* Mo on Si sites at the (211) twin boundary in C11b MoSi2, Γ = 1/0.85 nm⁻² (antisite atoms): r²SCAN (remark: not checked against measurements) min E_seg vs. substitutional solute in bulk MoSi2 (E_seg < 0: segregation favored) -3.14 eV